Calculated properties

CoSn in P6/mmm, glide on (01-10) with slip vector 1/3[2-1-10], interplanar spacing 1.51 Å at the slip plane; RPBE on r2SCAN geometries (remark: not checked against measurements); unstable SFE with out-of-plane relaxation only 1213 mJ/m²